Calculated properties

Task: estimate the SevenNet-0 (machine-learned potential) result for Rh4CoAl5 in P4/mmm.
Answer: volume per atom 13.2 Å3/atom